clean gold (111) surface, ordered monolayer of the thiol C11H25NS (R-SH → RS* + ½ H2, R = 11-aminoundecyl), 3.92 molecules/nm², 2 per cell; rev-vdW-DF2 (remark: without the metal adatoms that real thiolates bind; without the herringbone reconstruction); number of gauche defects in the tails 0 per cell; mean molecule–substrate bond count 2 per molecule; avg. bond length, adsorbate S to substrate Au 2.47 Å
clean tungsten (110) surface, ordered monolayer of the amine C12H27N (R-NH2 → RNH2*, R = dodecyl), 3.54 molecules/nm², 1 per cell; rev-vdW-DF2; number of gauche defects in the tails 0 per cell; mean molecule–substrate bond count 1 per molecule; N(molecule)–W(surface) bond length 2.31 Å
clean copper (111) surface, ordered monolayer of the thiol C8H18S (R-SH → RS* + ½ H2, R = octyl), 3.64 molecules/nm², 1 per cell; rev-vdW-DF2 (remark: without the metal adatoms that real thiolates bind); number of gauche defects in the tails 0 per cell; mean molecule–substrate bond count 3 per molecule; avg. bond length, adsorbate S to substrate Cu 2.48 Å
Si(111) surface whose outermost atoms are each bonded to one terminal H, ordered monolayer of the alkene C13H26 (Si-H* + R-CH=CH2 → Si-CH2CH2R*, R = undecyl), 3.91 molecules/nm², 2 per cell; rev-vdW-DF2; number of gauche defects in the tails 0 per cell; mean molecule–substrate bond count 1 per molecule; avg. bond length, adsorbate C to substrate Si 1.92 Å
bare Mo(110), ordered monolayer of the thiol C8H18S (R-SH → RS* + ½ H2, R = octyl), 3.58 molecules per nm², 1 per cell; rev-vdW-DF2; number of gauche defects in the tails 0 per cell; mean molecule–substrate bond count 3 per molecule; avg. bond length, adsorbate S to substrate Mo 2.47 Å
bare (0001) surface of α-Al2O3, ordered monolayer of the sulfonic acid C4H10O3S (R-SO3H → RSO3* + H*, R = butyl, H* on a surface anion), 2.56 molecules/nm², 1 per cell; rev-vdW-DF2; number of gauche defects in the tails 0 per cell; mean molecule–substrate bond count 1 per molecule; O(molecule)–Al(surface) bond length 1.80 Å
bare (-111) surface of the monoclinic polymorph of HfO2, ordered monolayer of the amine C8H19N (R-NH2 → RNH2*, R = octyl), 2.29 molecules/nm², 1 per cell; rev-vdW-DF2; number of gauche defects in the tails 0 per cell; mean molecule–substrate bond count 1 per molecule; N(molecule)–Hf(surface) bond length 2.36 Å
clean silver (111) surface, ordered monolayer of the phosphonic acid C12H27O3P (R-PO(OH)2 → RPO3H* + ½ H2, R = dodecyl), 3.97 molecules/nm², 2 per cell; rev-vdW-DF2; number of gauche defects in the tails 0 per cell; mean molecule–substrate bond count 3 per molecule; avg. bond length, adsorbate O to substrate Ag 2.41 Å
bare Ru(0001), ordered monolayer of the carboxylic acid C11H5F17O2 (R-COOH → RCOO* + ½ H2, R = 1H,1H,2H,2H-perfluorodecyl), 3.17 molecules per nm², 2 per cell; rev-vdW-DF2; number of gauche defects in the tails 1 per cell; mean molecule–substrate bond count 2 per molecule; avg. bond length, adsorbate O to substrate Ru 2.09 Å
bare monoclinic WO3(001), ordered monolayer of the sulfonic acid C12H26O3S (R-SO3H → RSO3* + H*, R = dodecyl, H* on a surface anion), 1.84 molecules per nm², 1 per cell; rev-vdW-DF2 (remark: protons moved, so the layer isn't quite the equation's product); number of gauche defects in the tails 0 per cell; mean molecule–substrate bond count 1 per molecule; O(molecule)–W(surface) bond length 2.26 Å
bare GaN(10-10), ordered monolayer of the thiol C8H18S (R-SH → RS* + H*, R = octyl, H* on a surface anion), 2.43 molecules per nm², 2 per cell; rev-vdW-DF2; number of gauche defects in the tails 0 per cell; mean molecule–substrate bond count 1.5 per molecule; avg. bond length, adsorbate S to substrate Ga 2.42 Å
bare monoclinic ZrO2(-111), ordered monolayer of the amine C18H39N (R-NH2 → RNH2*, R = octadecyl), 4.51 molecules per nm², 2 per cell; rev-vdW-DF2; number of gauche defects in the tails 0 per cell; mean molecule–substrate bond count 1 per molecule; avg. bond length, adsorbate N to substrate Zr 2.48 Å